Calculated properties

harmonic transition-state theory on rev-vdW-DF2 gives the surface step (CH3)2NNH2* → N(CH3)2* + NH2* on Ir (111) precovered by 1.9 (Cp) per nm² (simulation cell of 1.61 nm² in the surface plane) (remark: this method missed its lab check on clean surfaces' barriers; the layer has a lower arrangement that the search missed; any barrier to entering the layer is left out; may be too fast, as any rise to the separated fragments isn't counted) a log10 of the reaction probability per collision from the gas (300 °C, if the layer doesn't block it) of 0.0.
transition-state theory on PBEsol with r²SCAN+rVV10's prefactor gives a single Bi adatom on Al(111) (remark: the same calculation in r2SCAN+rVV10 missed its lab check on barriers; only a scale, as the barrier is under 3 kT) a rate per path of hopping in the easiest direction (400 °C) of 8.5e+10 s⁻¹.
r²SCAN predicts that an O atom (bonded to 1 In and 2 Ga; 4.00 Å from the defect) at an O vacancy (charge 0; the missing O was bonded to 3 In; nearest metals In at 1.9 Å, In at 1.9 Å, In at 2.3 Å, Zn at 3.5 Å and Zn at 3.5 Å) in amorphous oxide with a metal composition of In:Ga:Zn = 3:1:2 (remark: such values missed their lab check; a learned potential made the glass) has a quadrupole coupling C_Q of ¹⁷O of 5.16 MHz and a field-gradient asymmetry η of 0.32.
r²SCAN gives cleavage along a (10-10) plane doped with Zn at Al sites in aluminium nitride (P6_3mc, #186) (wurtzite phase, Zn areal density 1.62 nm⁻², i.e. 1 per 4 in-plane primitive cells, no net charge, cleavage between atomic layers separated by 1.79 Å, mixed Al/N termination on each side) a rigid separation energy (at a rigid opening of 0.25 Å) of 0.550 J/m², a rigid separation energy (at a rigid opening of 0.45 Å) of 1.352 J/m², a rigid separation energy (at a rigid opening of 0.65 Å) of 2.177 J/m², a rigid separation energy (at a rigid opening of 0.9 Å) of 3.083 J/m², a rigid separation energy (at a rigid opening of 1.4 Å) of 4.320 J/m² and a rigid separation energy (at a rigid opening of 2.2 Å) of 5.168 J/m².
PBEsol + Landauer transport predicts that the Σ7 (321) symmetric tilt boundary about [-111] in CsCl-type RuAl with manganese in place of ruthenium (solute coverage of 1.0 nm⁻²) (remark: the same calculation in r2SCAN missed its lab check on pure metals' clean boundaries; what a magnetic solute adds depends strongly on the functional; may not be converged) has a specific resistance added to the clean boundary's of -0.010 fΩ m², a specific resistance of 1.06 fΩ m², a mean electron reflection probability of 59.2 % and a Landauer conductance per area of 0.5583 ×10¹⁵ S/m².
HSE gives a hydrogen–magnesium defect pair (H_i–Mg_C) in carbon (Fd-3m, #227) (charge 0, spin 1/2, about Cs symmetry, nucleus: Mg with 1 H at 1.56 Å and 10 C at 1.80 to 2.49 Å, part of the defect, 1.8 Å from the atom with the most spin) a net spin on the atom (in its Voronoi cell) of 0.052 electrons, a net s spin on the atom (in its PAW sphere) of -0.006 electrons, a net p spin on the atom (in its PAW sphere) of 0.040 electrons and a net d spin on the atom (in its PAW sphere) of 0.020 electrons.
r²SCAN predicts that P42/nmc tetragonal ZrO2, La on 6.25% of cation sites, compensating O vacancies on 1.56% of O sites (Zr30La2O63 SQS supercell, one configuration, matched to the polar phase's (001) plane at -3% biaxial strain, own lowest-energy orientation) (remark: the same calculation in r2SCAN+rVV10 missed its lab check) has an energy relative to the polar Pca21 film of -22.0 meV per formula unit.
rev-vdW-DF2 predicts that the decomposition of chemisorbed or physisorbed CHCHNH to surface-bound CHCHN and H on Co/Si-terminated CoSi2(110) (remark: not checked against measurements) has a reaction energy (each species adsorbed separately) of 0.26 eV.
binary-encounter-Bethe (BEB) theory on G0W0 levels//ωB97X-D3(BJ) gives gaseous SiF4(thf) (name: tetrafluoro(tetrahydrofuran)silicon) (remark: not checked against measurements) an electron-impact ionization rate coefficient (Maxwellian electrons, kT = 2 eV) of 1.2e-16 m³/s, an electron-impact ionization rate coefficient (Maxwellian electrons, kT = 3 eV) of 1.5e-15 m³/s, an electron-impact ionization rate coefficient (Maxwellian electrons, kT = 5 eV) of 1.4e-14 m³/s and an electron-impact ionization rate coefficient (Maxwellian electrons, kT = 10 eV) of 9.3e-14 m³/s.
PBEsol ΔSCF on r²SCAN+rVV10 geometries predicts that a Mo atom (in ClMoO2; bonded to 2 O and Cl, and to O of the surface) of reacted MoO2Cl2 (split into ClHMoO3 (with OH from the slab, with no bond to the surface) and Cl (on Zn)) on hydroxylated wurtzite ZnO(10-10), with 3.0 terminal OH, 3.0 bridging OH and 3.0 H2O per nm² (coverage 0.75 per nm²) (remark: its lab check passed, but had no case like this; its calibration, in a metal, may not carry over; other products may be lower; less sure, as electrons probably drifted into a level that the hole pulls down; functionals disagree widely; less sure for a transition metal in a compound) has a core-level Mo 3d5/2 binding energy (from the vacuum level of the adsorbate-free surface, calibrated to one measured line) of 236.73 eV.
r²SCAN predicts that a calcium–aluminum defect pair (CaGa–AlGa) in wurtzite gallium(III) nitride (P6_3mc, #186) (charge -1, atom: N with 1 Al at 1.83 Å, 2 Ga at 1.89 to 1.90 Å and 1 Ca at 2.23 Å, 1.8 Å from the defect) has a Bader charge of N (ground state) of -1.88 e and a change in the Bader charge of N (from the perfect crystal) of -0.27 e.
RPBE on rescaled r²SCAN geometries predicts that cleavage along a (111) plane doped with Ta at Rh sites in metallic rhodium (Fm-3m, #225) (4.0 Ta atoms/nm² (1 per 4 primitive surface cells), charge-neutral supercell, cleaved between atomic layers 2.19 Å apart) (remark: not checked against measurements; may be of another magnetic state) has a change in the rigid work of separation per Ta atom (from the pure crystal's) of 0.63 eV, a peak traction (in rigid separation, estimated at r2SCAN's peak opening) of 31.3 GPa and a relative change in the peak traction (from the pure crystal's, estimated at r2SCAN's peak opening) of 5.1 %.
r²SCAN on HSE06 geometries gives a lutetium–lutetium defect pair (LuHf–LuHf) in monoclinic hafnium dioxide (charge -1, spin 1/2, about C1 symmetry, nucleus: O with 2 Hf at 2.00 to 2.09 Å and 1 Lu at 2.16 Å, 2.81 Å from the atom with the most spin) (remark: this charge is never the stable one; in a test radical the isotropic part was over 25% off the all-electron value) an isotropic ¹⁷O hyperfine coupling a of -7.90 MHz and an axial ¹⁷O hyperfine coupling b (A∥ = a + 2b) of -6.72 MHz.
binary-encounter-Bethe (BEB) theory on G0W0 levels//ωB97X-D3(BJ) predicts that gaseous iPr (name: isopropyl radical) (remark: not checked against measurements) has a total electron-impact ionization cross section at 50 eV of 8.60 Å², a total electron-impact ionization cross section at 70 eV of 9.06 Å², a total electron-impact ionization cross section at 100 eV of 8.75 Å², a total electron-impact ionization cross section at 200 eV of 6.84 Å², a total electron-impact ionization cross section at 500 eV of 3.96 Å² and a total electron-impact ionization cross section at 1000 eV of 2.39 Å².
r²SCAN on HSE06 geometries gives cobalt incorporated on the hafnium sublattice (CoHf) in zircon-type hafnium orthosilicate (charge -1, spin 2, about C2v symmetry, nucleus: O with 1 Si at 1.59 Å and 1 Hf at 2.01 Å, 2.64 Å from the atom with the most spin, mean of 2 alike) (remark: in a test radical the isotropic part was over 25% off the all-electron value) an isotropic ¹⁷O hyperfine coupling a of -1.28 MHz and an axial ¹⁷O hyperfine coupling b (A∥ = a + 2b) of -1.43 MHz.
PBEsol on r²SCAN geometries gives cadmium diffusing by the vacancy mechanism in niobium mononitride (P-6m2, #187) (occupying the Nb lattice site, associated with a missing Nb atom) (remark: the same calculation in r2SCAN missed its lab check) an activation energy of diffusion at a fixed vacancy concentration of 2.50 eV.